Q: What does ωB97X-D3(BJ) give for the product complex (PC) for the ligand exchange BH2CH3(g) + SiH4(g) → BH3(g) + SiH3CH3(g) (calculated as a singlet)?
A: The r(B–C) of the scissile bond is 3.17 Å, the bond order (Mayer) of the B–C bond broken on going from reactants to products is 0.00, the r(Si–H) of the scissile bond is 1.98 Å, the bond order (Mayer) of the Si–H bond broken on going from reactants to products is 0.24, the B–H separation for the bond created by the reaction is 1.22 Å and the Mayer bond order of the B–H bond formed in the reaction is 0.70.